SrGeTeO6 (P312); a search for surface states (r2SCAN); calculated in-gap extent of unoccupied surface states below the bulk CBM: 0.06 eV; calculated intrusion of filled surface bands into the bulk gap: 0.29 eV; calculated energy range of the band gap covered by surface states: 0.35 eV
ordered Bi2Sn0.25Ge1.75Se5 (P3m1, no. 156); DFT (LDA); net spin moment: 0.00 μ_B/atom
BeGeSb2 (I-42d), (211) surface; r2SCAN+rVV10; surface energy: 0.87 J/m²
Ru2O5(2 0 -1) surface (C2/c, no. 15); DFT (r2SCAN); work function: 6.49 eV
Ga2S3 (R-3m); hybrid DFT (HSE06); calculated band gap: 1.04 eV [measured: Ga2S3 (Cc): band gap = 3.2 eV]
Ba3SiO5 (I4/mcm); DFT (r2SCAN); energy of the next band above the CBM at the same k-point, relative to the CBM: 0.75 eV; smallest separation ΔE_min to the next band for near-edge hole states: 0.00 eV; mh* along the lightest direction: 0.92 m_0; depth of the highest opposite-spin valence state below the valence band maximum: 0.00 eV; splitting between the top two valence bands at the VBM: 0.00 eV
Bi2CoTb5 (Pnma, no. 62); DFT (r2SCAN); rigidity modulus: 31 GPa; modulus of elasticity in tension: 78 GPa
C4N4Te (P2_12_12_1, no. 19); a fit to the RPA's screening (on r2SCAN's bands); screening wavenumber: 1.23 Å⁻¹
InAg7Ba8Te8F8 (I-4m2, no. 119); hybrid DFT (HSE06); calculated band gap: 1.38 eV
monoclinic vanadium ditelluride; r2SCAN+rVV10 (remark: another defect is cheaper); energy cost of the most favourable interchange of two atoms of different species: 2.93 eV
ordered ZnTe0.5S0.5 (Cm, no. 8); r2SCAN+rVV10; net spin moment: 0.00 μ_B/atom
baddeleyite-type tantalum oxynitride; DFT (r2SCAN); ρ: 10.95 g/cc; atomisation energy per atom: 7.37 eV/atom